First-principles data

orthorhombic YCoIn2 [Cmcm, orthorhombic] by hybrid DFT (HSE06) (remark: without LO-TO splitting) -> highest-frequency Γ mode without LO–TO splitting 210 cm-1